{"compound": "polar Pca2₁ Hf0.5Zr0.5O2 containing La on 6.25% of cation sites together with compensating O-site vacancies on 1.56% of O sites", "system": "cell and ions relaxed to zero stress, single Hf15Zr15La2O63 SQS cell", "method": "HSE06 on r²SCAN+rVV10 geometries", "remark": "not checked against measurements", "calculated band gap (counting any defect levels) [eV]": 5.01}
{"compound": "tetragonal (P42/nmc) ZrO2 doped with 9.38 at.% Ce (cation basis)", "system": "cell and ions relaxed to zero stress, single Zr29Ce3O64 SQS cell", "method": "HSE06 on r²SCAN+rVV10 geometries", "remark": "not checked against measurements", "calculated band gap (counting any defect levels) [eV]": 4.15}
{"compound": "AbA BcB AbA CaC AbA polytype of 5-layer WS2", "system": "site order: bottom to top, uppercase = anion", "method": "LDA", "remark": "not checked against measurements", "calculated band gap [eV]": 0.94}
{"compound": "wurtzite-structure AlN with 16.7% of its cation sites occupied by Y", "system": "(0001) film, in-plane biaxial strain -1%, a single quasi-random Al40Y8N48 configuration", "method": "r²SCAN+rVV10", "remark": "the same calculation in HSE06 missed its lab check", "calculated band gap (counting any defect levels) [eV]": 3.91}
{"compound": "HfO2, o-phase, Pbca, antipolar", "system": "on a (111) polar-phase template at +3% epitaxial strain, each phase in its own minimum-energy orientation", "method": "r²SCAN", "remark": "not checked against measurements", "calculated band gap [eV]": 4.66}
{"compound": "wurtzite-type AlN with calcium substituted on 8.33% and titanium on 8.33% of the cation sites", "system": "(0001) film, in-plane biaxial strain -3%, a single quasi-random Al40Ca4Ti4N48 configuration", "method": "HSE06 on r²SCAN+rVV10 geometries", "remark": "this method missed its lab check", "calculated band gap (counting any defect levels) [eV]": 2.91}
{"compound": "wurtzite-type AlN with magnesium substituted on 16.7% and hafnium on 16.7% of the cation sites", "system": "(0001) film, in-plane biaxial strain +3%, a single quasi-random Al32Mg8Hf8N48 configuration", "method": "HSE06 on r²SCAN+rVV10 geometries", "remark": "this method missed its lab check", "calculated band gap (counting any defect levels) [eV]": 3.18}
{"compound": "wurtzite-phase GaN", "system": "(0001)-oriented film, 0% biaxial strain", "method": "HSE06 on r²SCAN+rVV10 geometries", "remark": "this method missed its lab check", "calculated band gap [eV]": 3.26}
{"compound": "Ti-doped m-ZrO2 (P21/c), 37.5 cat% Ti", "system": "cell and ions relaxed to zero stress, single Zr20Ti12O64 SQS cell", "method": "HSE06 on r²SCAN+rVV10 geometries", "remark": "not checked against measurements", "calculated band gap (counting any defect levels) [eV]": 4.36}
{"compound": "3.12 cat.% Y + 3.12 cat.% Gd co-doped tetragonal Hf0.5Zr0.5O2 (P42/nmc) with compensating O vacancies on 1.56% of O sites", "system": "cell and ions relaxed to zero stress, single Hf15Zr15YGdO63 SQS cell", "method": "HSE06", "remark": "not checked against measurements; 4f levels left out", "calculated band gap (counting any defect levels) [eV]": 5.84}
{"compound": "a parallel bilayer of HfSe2 in AbC AbC stacking", "system": "sites lettered from the bottom, anions in capitals", "method": "LDA", "remark": "not checked against measurements", "calculated band gap [eV]": 0.19}
{"compound": "monoclinic (P21/c) HfO2 with Zr on 25% of the cation sites, with the dopants filling adjacent cation planes in turn, normal to the polar phase's a axis", "system": "stress-free, Hf24Zr8O64 cell", "method": "HSE06 on r²SCAN+rVV10 geometries", "calculated band gap (counting any defect levels) [eV]": 5.43}